Calculated properties

According to r²SCAN+U+rVV10, C$_2$H$_6$MnO$_6$S (#70) has a magnetic moment of 0.0 μB/atom.